Computed values

MgF2(110) surface, reaction Mg* + 2 F* + 2 Htfac(g) → Mg vacancy + Mg(tfac)2(g) + 2 HF(g) (tfac = trifluoroacetylacetonate) at a top Mg atom (originally bonded to 5 F), cell area 1.58 nm² by rev-vdW-DF2//r²SCAN+rVV10 (remark: r2SCAN+rVV10 missed its lab check on which materials etch) → energy of the overall reaction per atom removed 3.98 eV
HfO2/nitrided SiO2 on Si(001), Hf atom (bonded to 5 O at 1.94 to 2.21 Å; 3.8 Å into the amorphous HfO2 from the SiO2/HfO2 interface nearest the channel's upper face) in a stack by HSE06 ΔSCF (remark: atoms' shifts narrowly missed their lab check; one small model of the interface; a final state kept from drawing electrons into an empty level; the frozen core made Hf's shifts 21% too large in test molecules) → Hf 4f core-electron binding energy shift (ΔCEBE), with the a-HfO2 interior average set to zero -0.30 eV
β-Si3N4(0001) surface with 6.0 NH2/nm² and 6.0 NH/nm², reaction N-H* + As(NMe2)3 → N-As(NMe2)2* + HNMe2 (first ligand exchange), simulation cell of area 1.50 nm² by HSE06-D3(BJ)//r²SCAN+rVV10 → vacuum-aligned lowest empty level of the slab after reaction and purge of any gaseous product -0.86 eV
α-quartz silicon dioxide, pair made of sodium at an interstitial site and a substitutional zirconium impurity at the silicon site, charge 0, spin 1/2, about C1 symmetry, nucleus: Na with 6 O at 2.14 to 2.47 Å, part of the defect, 3.16 Å from the atom with the most spin by HSE06 (remark: this charge is never the stable one; the isotropic part lacks core polarization) → ²³Na HFC principal value Ai (smallest in magnitude) 9.35 MHz, principal component of the sodium-23 hyperfine interaction with the second-largest magnitude 9.61 MHz, largest-magnitude principal value of the ²³Na hyperfine tensor 11.2 MHz
aqueous cleavage of the Si-N bond of Si(SiH3)(NH2)2-NHSiH3 (a cluster model of silicon-rich nitride) by HF with H3O⁺, microsolvated by 3 additional H2O, c(preassociated etchant) = 1 mol/L, associative path by ωB97M-V/C-PCM//B3LYP-D4 (remark: this method missed its lab check) → relative Gibbs energy of TS1 (Si-O formation, 25 °C, separated reactants taken as zero) -24.2 kJ/mol, Gibbs free energy of the first intermediate (adduct) relative to the separated reactants at 25 °C -37.6 kJ/mol, free energy of TS3 with respect to the isolated reactants at 25 °C for Si–F bond formation with 2 hydrogen transfers -41.9 kJ/mol
monoclinic hafnium dioxide (P21/c, No. 14), pair made of a substitutional niobium impurity at the hafnium site and a substitutional barium impurity at the hafnium site, charge 0, spin 1/2, about C1 symmetry, nucleus: Nb with 7 O at 1.82 to 2.28 Å, part of the defect, 4.68 Å from the atom with the most spin by DD-PBE0 on HSE06 geometries (remark: not checked against measurements; this charge is never the stable one) → ⁹³Nb quadrupole coupling constant e²Qq/h 93.8 MHz
Mo_Al substitutional defect at the coincidence-site interface of Al3Sc(111) and N-terminated WC-structured TaN(0001), one impurity atom per 0.87 nm², near-coincidence match of 1:4 surface cells, in-plane rotation 0°, misfit accommodated by straining TaN -1.6% and -1.6% by r2SCAN (remark: this method missed its lab check; an idealized interface, with no sites tried inside the TaN; a lower, rearranged form isn't counted; the conductor would break within itself first; the fracture surfaces are metastable) → Rice-Wang embrittlement energy per solute atom, signed negative for embrittlers and positive for cohesion enhancers, solute ending up on the Al3Sc fracture surface 0.33 eV, ΔW_sep/A, solute on the Al3Sc fracture surface 0.06 J/m²
tantalum monocarbide (TaC) (Fm-3m, No. 225), vacancy-mediated migration of tin, on the Ta sublattice, in a pair with one Ta vacancy by RPBE on r²SCAN geometries (remark: the same calculation in r2SCAN missed its lab check) → Q at fixed vacancy concentration 4.90 eV
wurtzite AlN (P63mc), Ca on Al's site next to Ge on Al's site, charge +1, spin 1/2, about C1 symmetry, nucleus: N with 4 Al at 1.86 to 1.91 Å, 2.78 Å from the atom with the most spin by PBEsol on HSE06 geometries → isotropic part of the nitrogen-14 hyperfine tensor 2.19 MHz, ¹⁴N anisotropic hyperfine constant b (A∥ = a + 2b) 3.48 MHz, CQ(¹⁴N) -0.12 MHz, net spin within the atom's Voronoi cell 0.065 electrons
lattice diffusion of Nb in Mo by r2SCAN (remark: this method missed its lab check) → substitutional Nb energy relative to the most stable Nb site there 0.00 eV, energy of the Nb–vacancy pair on the Mo lattice sites above the Nb ground-state configuration there 3.05 eV
amorphous In-Zn-O with In:Zn = 1:5, Zn atom (bonded to 5 O; 3.39 Å from the defect) at interstitial H (charge -1; as H on metal; nearest metals Zn at 1.7 Å, Zn at 1.7 Å, Zn at 2.9 Å, Zn at 3.1 Å and Zn at 3.2 Å) by LAK on r²SCAN geometries (remark: such values missed their lab check; a learned potential made the glass; usually not the lowest form at this charge) → ⁶⁷Zn quadrupolar coupling constant C_Q 25.0 MHz
W_Hf near the amorphous HfO2/WSe2 monolayer heterointerface, 5.9 Å into the amorphous HfO2 from interface 1, at a site bonded to 7 O, Fermi level at the VBM of monolayer WSe2, against bcc W and hcp Hf by HSE06+D3(BJ) (remark: one site in one model; not converged with the cell's size; a hybrid's energy for a metal is a doubtful reference; not checked against measurements) → defect formation energy E_f for q = -1 8.88 eV